Simulation summary

[DFT (r2SCAN)] Ba4In6O13 (Iba2): ∂E_g/∂p = -11.2 meV/GPa, calculated V(dE_g/dV) = 1.28 eV, calculated derivative of the smallest direct gap with respect to ln V = 1.29 eV, hydrostatic bulk modulus = 114 GPa
[r2SCAN+rVV10] Sr5GeSb2 (#62): ∂E_g/∂p = -48.3 meV/GPa, calculated V(dE_g/dV) = 1.39 eV, calculated derivative of the smallest direct gap with respect to ln V = 1.39 eV, hydrostatic bulk modulus = 28.8 GPa